First-principles data

HSE06 gives a technetium atom occupying a hafnium lattice site in monoclinic HfO2 (space group P21/c, monoclinic) (charge -1, spin 1, about C1 symmetry, nucleus: Tc with 6 O at 2.00 to 2.23 Å, part of the defect and with the most spin) (remark: transition-metal guests' couplings missed their lab check; the orbital term is left out, and may be large) a principal value of A(⁹⁹Tc) smallest in magnitude of -199 MHz, a middle-magnitude principal component of the technetium-99 hyperfine interaction of -385 MHz, a ⁹⁹Tc HFC tensor principal component (largest in magnitude) of -474 MHz and a core-polarization contribution to the ⁹⁹Tc isotropic hyperfine coupling of -78.3 MHz.
HSE06 predicts that Tc on Mg's site in MgO (space group Fm-3m) (charge +3, spin 1, about D4h symmetry, nucleus: Tc with 6 O at 1.93 to 2.01 Å, part of the defect and with the most spin) (remark: transition-metal guests' couplings missed their lab check; the orbital term is left out, and may be large) has a principal value of A(⁹⁹Tc) smallest in magnitude of -199 MHz, a middle-magnitude principal component of the technetium-99 hyperfine interaction of -404 MHz, a ⁹⁹Tc HFC tensor principal component (largest in magnitude) of -404 MHz and a core-polarization contribution to the ⁹⁹Tc isotropic hyperfine coupling of -81.0 MHz.